We ran r2SCAN+rVV10 on the reaction Si-C + H2S → Si-SH + H-C of one molecule with one Si-C bond in a-SiCN:H (39 at.% H, Si36N22C28H54) (at one 1.84 Å bond picked as typical, with the attacked Si bonded to 2 N and 2 C, and the leaving C to 2 H and 2 Si at angles of 106°, 113° and 114° to the bond) (remark: this method missed its lab check on reaction energies; the glass is a bond-switching model) and found that its ΔG_r (T = 25 °C, p_i = 1 bar for every gas) is 1.38 eV, its ΔG_r (T = 400 °C, p_i = 1 bar for every gas) is 2.02 eV and its ΔG_r (T = 900 °C, p_i = 1 bar for every gas) is 2.83 eV.
When the reaction Si-Si + HCl → Si-Cl + H-Si of one molecule with one Si-Si bond in hydrogenated amorphous silicon carbide (SiC:H) with 42% H (modelled as Si40C44H60) (at one 2.39 Å bond picked as typical, with the attacked Si bonded to 1 H, 2 C and 1 Si, and the leaving Si to 2 C and 2 Si at angles of 95°, 115° and 130° to the bond) is calculated with r2SCAN+rVV10 (remark: this method missed its lab check on reaction energies; the glass is a bond-switching model), the ΔG_r (T = 25 °C, p_i = 1 bar for every gas) is 0.87 eV, the ΔG_r (T = 400 °C, p_i = 1 bar for every gas) is 1.47 eV and the ΔG_r (T = 900 °C, p_i = 1 bar for every gas) is 2.26 eV.